Simulation summary

At the MACE-MPA-0 (machine-learned potential) level, PbSnNb₂O₆ in P4/mmm, #123 ((100) biaxial strain, ε_∥ = +2.4%, ε_⊥ = 0) shows a strain energy of 19.35 meV/atom and a mean in-plane stress σ_∥ (positive = tensile) of 8.847 GPa.